compound & space group & system & theory & remark & result \\
\hline
Al$_2$In$_3$P$_4$Sb & R3m & - & PET-MAD-S 1.6 (machine-learned potential) & - & lowest optical phonon at the zone centre (negative if imaginary) 38.41 cm⁻¹; mean lattice thermal conductivity at 300 K 27.16 W/(m K); lattice thermal conductivity across the c axis at 300 K 30.83 W/(m K); lattice thermal conductivity along the c axis at 300 K 19.83 W/(m K); mean lattice thermal conductivity at 300 K with a single isotope of each element 27.39 W/(m K) \\
Mg4ZnAl & I422 & - & SCAN & - & volume 20.0 Å³/atom \\
Ti-Ag compound TiAg$_2$ & P4/nmm & - & OFR2 & - & energy of formation -0.03 eV/atom \\
lanthanum germanide (LaGe) & Pnma & - & OFR2 & - & density of states within about 0.2 eV of the Fermi level 0.821 states/eV per atom \\
scandium telluride (Sc$_2$Te$_3$) & R-3c & - & OFR2 & - & hole mass (harmonic mean over directions) 0.171 m_e \\
hafnium sulfide (Hf$_2$S) & P6$_3$/mmc & - & HSE06 & doubtful & density of states within about 0.2 eV of the Fermi level 0.262 states/eV per atom \\
AgAuIn2Bi2 & F222 & - & PET-MAD-S 1.6 (machine-learned potential) & - & volume 25.0 Å³/atom \\
V-Cr-Ir-Mn compound VCrIr$_3$Mn$_3$ & P-6m2 & - & GGA-PBEsol & - & energy of formation -0.20 eV/atom \\
BiGeSe$_3$ & R-3 & - & HSE12 & - & calculated smallest direct gap 1.096 eV \\
PtZr2S3Te3 & Cm & - & rVV10 & - & volume 25.8 Å³/atom \\
ZrTiGe2O8 & Immm & - & LDA & - & volume 10.3 Å³/atom \\
Lu$_4$S$_4$SeTe & C2/m & - & r²SCAN & without LO-TO splitting & top optical phonon 334 cm-1 \\
Hf-Ni-Ga compound Hf$_3$Ni$_2$Ga & P4/mmm & - & GGA-PBEsol & - & lowest optical phonon at the zone centre (negative if imaginary) 52.39 cm⁻¹ \\
NaBO2 & C2/c & on the lattice of AgBO2 & MGGAC & - & calculated smallest direct gap 4.686 eV \\
Ir-Cu-Al compound IrCuAl$_2$ & Fm-3m & - & WC & - & density of states within about 0.2 eV of the Fermi level 0.359 states/eV per atom; mean Fermi velocity 8.225 10⁵ m/s \\
AlBO$_4$Zn & I-4 & (001) in-plane biaxial strain of -1.6% & r²SCAN+D4 & - & volume 9.9 Å³/atom \\
strontium calcium molybdenum oxide (SrCaMo$_2$O$_8$) & I-4 & - & HSE06 & doubtful: it includes the strain energy of another functional's geometry & energy of mixing from SrMoO4 and CaMoO4 in the I41/a structure 7.433 meV/atom \\
Ag2CuGeS4 & I-4 & - & SevenNet-l3i5 (machine-learned potential) & - & shear modulus (Hill average) 12.58 GPa; Young's modulus (Hill average) 35.25 GPa; elastic constant C11 71.06 GPa; elastic constant C12 59.70 GPa; elastic constant C13 52.96 GPa; elastic constant C33 65.23 GPa \\
Rb2SnH6 & P-3m1 & - & HSE06 & - & mean electron mass 0.39 m_e \\
V-W compound V$_2$W & I4/mmm & lattice fixed to that of Nb$_2$W & r²SCAN & - & density of states within about 0.2 eV of the Fermi level 1.490 states/eV per atom; mean Fermi velocity 2.973 10⁵ m/s; Drude plasma energy (mean over directions) 5.055 eV; Drude plasma energy (in the basal plane) 5.489 eV; Drude plasma energy (along c) 4.051 eV; resistivity times mean free path, ρλ (mean over directions) 7.046 10⁻¹⁶ Ω m² \\
Ir-Rh-Cu compound Ir$_2$RhCu & I-4m2 & - & LDA & - & density of states within about 0.2 eV of the Fermi level 0.984 states/eV per atom; mean Fermi velocity 3.802 10⁵ m/s \\
hafnium oxide (Hf$_2$O) & P-3m1 & - & PBEsol+SOC & - & density of states within about 0.2 eV of the Fermi level 0.243 states/eV per atom; mean Fermi velocity 6.308 10⁵ m/s \\
Mg-Mn-Co compound MgMnCo$_2$ & P4/mmm & biaxially strained by -2.25% in the (001) plane, cell otherwise fixed & r²SCAN & - & density of states within about 0.2 eV of the Fermi level 0.749 states/eV per atom; mean Fermi velocity 2.602 10⁵ m/s; spin polarisation near the Fermi level 7.24 %; largest spin moment on one atom 2.473 μB; energy relative to the unstrained cell 12.92 meV/atom; mean in-plane stress, positive in tension -7.804 GPa \\
beryllium cadmium mercury sulfide (Be$_2$Cd$_2$HgS$_5$) & R3m & - & GGA-PBEsol & - & hole mass (harmonic mean over directions) 0.362 m_e; shear modulus (Hill average) 22.33 GPa; Young's modulus (Hill average) 60.29 GPa; elastic constant C11 87.55 GPa; elastic constant C12 45.21 GPa \\
CGePb$_2$ & Fmm2 & - & r²SCAN & - & volume 27.6 Å³/atom \\
Al$_5$N$_3$O$_3$ & Pmm2 & - & SOGGA & - & calculated band gap 3.17 eV \\
vanadium ruthenium nitride (V$_3$RuN) & Pm-3m & - & GGA-PBEsol & - & density of states within about 0.2 eV of the Fermi level 0.824 states/eV per atom; Drude plasma energy (mean over directions) 4.737 eV; resistivity times mean free path, ρλ (mean over directions) 8.299 10⁻¹⁶ Ω m² \\
Ag$_2$SSe$_2$TeY$_2$ & Cm & - & LDA & - & calculated band gap 0.68 eV \\
W2IrCo & Pmmm & - & GGA-PBEsol & - & volume 13.8 Å³/atom \\
Ti-Ir-Ni-Al compound Ti$_3$Ir$_2$NiAl$_3$ & P-62m & - & HSE06 & - & density of states within about 0.2 eV of the Fermi level 0.098 states/eV per atom \\
Ga$_2$InNSb$_2$ & Imm2 & - & mBEEF & - & density of states within about 0.2 eV of the Fermi level 0.071 states/eV per atom \\
MgZn5SSe5 & Pm & - & r²SCAN & - & mean electron mass 0.15 m_e \\